First-principles data

WP2 (Cmc21)
functional: PW91
average DOS within approximately ±0.2 eV of the Fermi level: 0.180 states/eV per atom

Cu, slab model of the (110) surface, ca. 10 Å thick, outermost copper exchanged for nickel
functional: LDA
remark: doubtful
average DOS within approximately ±0.2 eV of the Fermi level: 0.857 states/eV per atom
degree of spin polarisation around EF: -45.45 %

BaSi₂ (P6/mmm, hexagonal)
functional: PBE
average DOS within approximately ±0.2 eV of the Fermi level: 0.584 states/eV per atom

Co₂FeSi (Fm3̄m, cubic)
functional: r2SCAN
remark: doubtful
average DOS within approximately ±0.2 eV of the Fermi level: 0.207 states/eV per atom
degree of spin polarisation around EF: 36.51 %

orthorhombic PtSi (1 0 0), d_slab = 8.4 Å
functional: PBEsol
average DOS within approximately ±0.2 eV of the Fermi level: 0.352 states/eV per atom

NiAu (R-3m)
functional: PBE
average DOS within approximately ±0.2 eV of the Fermi level: 1.272 states/eV per atom
Fermi-surface average of vF: 2.913 10⁵ m/s
degree of spin polarisation around EF: -67.47 %
maximum local spin moment: 0.468 Bohr magnetons

CaCO, slab model of the (100) surface, ca. 9 Å thick, outermost carbon exchanged for germanium
functional: PBE
average DOS within approximately ±0.2 eV of the Fermi level: 0.476 states/eV per atom

MnP-type PdGe (Pnma, orthorhombic)
functional: PBE
average DOS within approximately ±0.2 eV of the Fermi level: 0.287 states/eV per atom

Y3Au2, (100) film, about 8 Å thick, with Cu for the outermost Au
functional: PBE
average DOS within approximately ±0.2 eV of the Fermi level: 1.277 states/eV per atom

MoCo, slab model of the (101) surface, slab thickness ca. 8 Å, Miller indices {111} referred to the underlying cubic lattice
functional: PBE
average DOS within approximately ±0.2 eV of the Fermi level: 1.270 states/eV per atom

In₃PSb₂ (P3m1, trigonal)
functional: PBEsol
average DOS within approximately ±0.2 eV of the Fermi level: 0.056 states/eV per atom
modulus of rigidity (Hill average): 22.12 GPa
Young's modulus E in the Hill approximation: 57.54 GPa
elastic modulus C11: 80.52 GPa
elastic modulus C12: 33.52 GPa
elastic modulus C13: 28.53 GPa

Fe₃Co (0 1 0) (Cmmm, orthorhombic), d_slab = 6.0 Å
functional: PBEsol
average DOS within approximately ±0.2 eV of the Fermi level: 0.930 states/eV per atom
degree of spin polarisation around EF: -56.00 %
maximum local spin moment: 2.674 Bohr magnetons

W2GeSi3 (Amm2)
functional: PBEsol
remark: doubtful
average DOS within approximately ±0.2 eV of the Fermi level: 0.114 states/eV per atom

AlCu₃, slab model of the (111) surface, with a thickness of about 8 Å
functional: PBE
remark: doubtful
average DOS within approximately ±0.2 eV of the Fermi level: 0.385 states/eV per atom

HfTiSi₂ (0 1 0) (P2₁/m, monoclinic), d_slab = 7.3 Å
functional: PBE
average DOS within approximately ±0.2 eV of the Fermi level: 0.561 states/eV per atom

C40 TaGe₂ (0001), d_slab = 6.7 Å
functional: PBE
average DOS within approximately ±0.2 eV of the Fermi level: 0.939 states/eV per atom

2H-Ag (101̄0), d_slab = 9.9 Å
functional: revPBE
average DOS within approximately ±0.2 eV of the Fermi level: 0.282 states/eV per atom

L12-ordered Fe₃Pt (1 1 1), d_slab = 4.3 Å
functional: PBE
average DOS within approximately ±0.2 eV of the Fermi level: 1.268 states/eV per atom
degree of spin polarisation around EF: -62.74 %
maximum local spin moment: 2.899 Bohr magnetons

TiPtSi₂ (1 0 0) (Pmn2₁, orthorhombic), d_slab = 4.0 Å
functional: PBEsol
average DOS within approximately ±0.2 eV of the Fermi level: 0.600 states/eV per atom

EuSrO2 (P4/mmm), (110) surface, 5.1 Å film
functional: r2SCAN
remark: doubtful
average DOS within approximately ±0.2 eV of the Fermi level: 0.630 states/eV per atom
degree of spin polarisation around EF: 94.28 %

AuCuSn₂ (101̄0) (P3̄m1, trigonal), d_slab = 3.7 Å
functional: PBE
remark: doubtful
average DOS within approximately ±0.2 eV of the Fermi level: 0.552 states/eV per atom

AuCu2Sn (Cmcm)
functional: PBE
average DOS within approximately ±0.2 eV of the Fermi level: 0.273 states/eV per atom

TaMo, slab model of the (010) surface, slab thickness ca. 14 Å, Miller indices {110} referred to the underlying cubic lattice
functional: BLYP
average DOS within approximately ±0.2 eV of the Fermi level: 0.767 states/eV per atom

HfTiN (1 0 0) (Pmn2₁, orthorhombic), d_slab = 6.3 Å
functional: PBE
average DOS within approximately ±0.2 eV of the Fermi level: 1.002 states/eV per atom

HfN (101̄0) (P6₃/mmc, hexagonal), d_slab = 5.4 Å
functional: PBEsol
remark: doubtful
average DOS within approximately ±0.2 eV of the Fermi level: 0.328 states/eV per atom

V2CB, (110) film, about 8 Å thick ({100} on the underlying cubic axes), with Cr for the outermost V
functional: PBEsol
average DOS within approximately ±0.2 eV of the Fermi level: 0.693 states/eV per atom
maximum local spin moment: 0.032 Bohr magnetons

WMo (0 1 0) (Cmmm, orthorhombic), d_slab = 4.4 Å
functional: PBE
average DOS within approximately ±0.2 eV of the Fermi level: 1.016 states/eV per atom

rutile IrO₂ (1 0 0), d_slab = 11.3 Å
functional: r²SCAN+rVV10
average DOS within approximately ±0.2 eV of the Fermi level: 0.700 states/eV per atom

CuTe (Fm-3m), (110) surface, 9.5 Å film
functional: r2SCAN
average DOS within approximately ±0.2 eV of the Fermi level: 0.446 states/eV per atom

MoN (112̄0) (P6₃/mmc, hexagonal), d_slab = 5.7 Å
functional: vdW-DF-cx
average DOS within approximately ±0.2 eV of the Fermi level: 0.578 states/eV per atom

TiSb₂, slab model of the (101) surface, ca. 11 Å thick, outermost antimony exchanged for aluminum
functional: LDA
average DOS within approximately ±0.2 eV of the Fermi level: 0.599 states/eV per atom

Ti2RuCu (P4/mmm)
functional: r2SCAN
average DOS within approximately ±0.2 eV of the Fermi level: 0.922 states/eV per atom
Fermi-surface average of vF: 2.754 10⁵ m/s